crystal & system & functional & remark & Hf 4f7/2 core ionization energy (relative to the vacuum level of the surface with no adsorbate, calibrated using one experimental peak) [eV] \\
\hline
aminated m-HfO2(001) surface with bridging NH2 and bridging OH coverages of 3.8 and 3.8 nm⁻², respectively & surface Hf atom (bonded to 5 O and N, and to Cl of the adsorbate; 1.3 Å below the adsorbate-free surface's top heavy atom) beside intact adsorbed Cl2, coverage 0.95 per nm² & PBEsol ΔSCF on r²SCAN+rVV10 geometries & its lab check passed, but had no case like this; the surface is metastable, as it has a lower form; its calibration, in a metal, may not carry over; at best metastable, as a reacted form is lower; a bond of the surface opens; less sure for a transition metal in a compound & 20.29 \\